Computed values

Within hybrid DFT (HSE06), the Si<sub>Hf</sub>–V<sub>O</sub> center in baddeleyite-type HfO<sub>2</sub> (charge -1, spin 1/2, on the O site with 3 Hf at a mean 2.08 Å, about C1 symmetry, nucleus: O with 1 Si at 1.70 Å and 2 Hf at 2.08 to 2.19 Å, 1.7 Å from the atom with the most spin) is found to have a principal ¹⁷O hyperfine value (smallest in size) of -22.1 MHz, a principal ¹⁷O hyperfine value (middle in size) of -23.6 MHz, a principal ¹⁷O hyperfine value (largest in size) of -42.0 MHz and a core-polarization part of the isotropic ¹⁷O hyperfine coupling of 4.03 MHz.
N on O's site in alpha-quartz SiO2 [P3221] (charge +1, spin 1, about C1 symmetry, nucleus: O with 2 Si at 1.58 to 1.63 Å, 2.66 Å from the atom with the most spin) was studied in hybrid DFT (HSE06) (remark: HSE06, which gave the structure, may spread the hole too far), where its principal ¹⁷O hyperfine value (smallest in size) equals -0.85 MHz, its principal ¹⁷O hyperfine value (middle in size) equals -1.54 MHz, its principal ¹⁷O hyperfine value (largest in size) equals -8.50 MHz and its core-polarization part of the isotropic ¹⁷O hyperfine coupling equals 2.05 MHz.
Within hybrid DFT (HSE06), the N<sub>i</sub> defect in corundum (Al<sub>2</sub>O<sub>3</sub>) (charge +1, spin 1, about C1 symmetry, nucleus: O with 4 Al at 1.85 to 2.00 Å, 2.34 Å from the atom with the most spin) (remark: a lower, rearranged state exists; the ground state is unsure) is found to have a principal ¹⁷O hyperfine value (smallest in size) of -3.77 MHz, a principal ¹⁷O hyperfine value (middle in size) of -4.23 MHz, a principal ¹⁷O hyperfine value (largest in size) of -16.1 MHz and a core-polarization part of the isotropic ¹⁷O hyperfine coupling of 3.01 MHz.